DFT results

With HISS, we obtain for an aluminum dangling bond with three N neighbours plus an added Cl atom, near the interface of Si₃N₄ grown on the polar faces of Al₀.₂₅Ga₀.₇₅N (0.7 Å into the Al0.25Ga0.75N from interface 1, the metal face, (0001), of Al0.25Ga0.75N against Si3N4) (remark: one site in one model; shallow levels aren't counted; a lower structure may be missing) a stable charge across the gap of Al0.25Ga0.75N of 0.00 e.